| Compound | Space group | Case | Functional | Remark | Result |
|---|---|---|---|---|---|
| amorphous InGaZnO4 | - | O atom (neighbours Ga at 1.93 Å (which has 4 O), Zn at 1.96 Å (3 O), In at 2.13 Å (5 O), In at 2.48 Å (5 O); 2.03 Å from the defect) at an O vacancy (charge +2; the missing O was bonded to 2 In and 1 Zn; nearest metals In at 1.9 Å, In at 2.3 Å, Zn at 2.4 Å, Ga at 3.4 Å and Ga at 3.5 Å) | HSE06 ΔSCF on r2SCAN geometries | not checked against measurements; a learned potential made the glass; includes a lasting rearrangement of the glass; without the cell's charged background, about 0.2 eV higher per unit of positive charge | core-level O 1s binding-energy shift (relative to its element's mean in the defect-free film) 0.79 eV |
| amorphous In-Ga-Zn oxide (In:Ga:Zn = 4:1:1) | - | O atom (neighbours In at 2.14 Å (which has 5 O), In at 2.18 Å (5 O), In at 2.22 Å (4 O), In at 2.23 Å (5 O); 2.48 Å from the defect) at an O vacancy (charge 0; the missing O was bonded to 3 In; nearest metals In at 1.5 Å, In at 1.9 Å, In at 2.9 Å, In at 3.5 Å and In at 3.7 Å) | HSE06 ΔSCF on r2SCAN geometries | not checked against measurements; a learned potential made the glass; the structure isn't a minimum in HSE06 | core-level O 1s binding-energy shift (relative to its element's mean in the defect-free film) 0.11 eV |
| In-Ga-Zn oxide (amorphous, 2:1:1 metal atomic ratio) | - | O atom (of a hydroxyl; neighbours Ga at 1.87 Å (which has 4 O), Ga at 1.92 Å (5 O); H at 1.004 Å; 1.0 Å from the defect) at an O vacancy holding two H (charge +2; as one H on metal and a hydroxyl; the missing O was bonded to 2 Ga and 1 Zn; nearest metals Ga at 1.8 Å, Ga at 1.9 Å, Zn at 2.1 Å, Ga at 2.5 Å and Ga at 3.7 Å) | r2SCAN ΔSCF | a learned potential made the glass; without the cell's charged background, about 0.2 eV higher per unit of positive charge | core-level O 1s binding-energy shift (relative to its element's mean in the defect-free film) 1.93 eV |
| alpha-quartz SiO2 | P3221, #154 | complex formed by Ge incorporated on the Si sublattice and a vacancy on the O sublattice (Ge_Si–V_O), charge +2, atom: O with 3 Si at 1.77 to 1.82 Å, 1.8 Å from the defect | PBEsol ΔSCF on r2SCAN geometries | such values missed their lab check; an unsure alignment | core-level O 1s binding-energy shift (relative to the perfect crystal) 3.41 eV |